DFT results

(110) tetragonal SrCuGe surface [#109], 12.1 Å thick film
functional: DFT-HSE06
work function: 3.4 eV

(010) orthorhombic ScTi2N3 surface [#71], 4.3 Å thick film
functional: DFT-PBEsol
work function: 2.4 eV

(010) orthorhombic VRh5 surface [#65], 22.5 Å thick film
functional: r²SCAN+SOC
work function: 4.7 eV

ZnGaBi [F-43m], (110) surface, 18.6 Å film
functional: PBEsol+D3(BJ)
work function: 4.2 eV

(010) monoclinic MnAlB surface [#12], 5.8 Å thick film
functional: r²SCAN+rVV10
work function: 4.5 eV

(010) monoclinic Sn5BiSe6 surface [#12], 12.4 Å thick film
functional: vdW-DF-C09
work function: 3.7 eV

(110) tetragonal Y2PtAg surface [#123], 5.0 Å thick film
functional: DFT-r2SCAN
work function: 3.1 eV

(001) tetragonal WCo8 surface [#139], 5.2 Å thick film
functional: DFT-HSE06
work function: 4.3 eV